Calculated properties

Q: What does scalar-relativistic r2SCAN give for a two-atom system of uncharged Sn and I in free space (most stable electronic state found)?
A: The gap from the lowest to the next electron configuration found with the atoms 0.35 Å apart is 0.12 eV, the gap from the lowest to the next electron configuration found with the atoms 0.4 Å apart is 0.77 eV, the gap from the lowest to the next electron configuration found with the atoms 0.6 Å apart is 0.64 eV, the gap from the lowest to the next electron configuration found with the atoms 0.7 Å apart is 0.25 eV, the gap from the lowest to the next electron configuration found with the atoms 0.8 Å apart is 0.02 eV and the gap from the lowest to the next electron configuration found with the atoms 0.9 Å apart is 0.04 eV.

Q: What does scalar-relativistic r2SCAN give for a two-atom system of uncharged Tc and Te in free space (most stable electronic state found)?
A: The gap from the lowest to the next electron configuration found with the atoms 0.45 Å apart is 0.63 eV, the gap from the lowest to the next electron configuration found with the atoms 0.6 Å apart is 0.72 eV, the gap from the lowest to the next electron configuration found with the atoms 0.7 Å apart is 0.20 eV, the gap from the lowest to the next electron configuration found with the atoms 0.8 Å apart is 0.62 eV, the gap from the lowest to the next electron configuration found with the atoms 1.2 Å apart is 0.29 eV and the gap from the lowest to the next electron configuration found with the atoms 1.3 Å apart is 0.01 eV.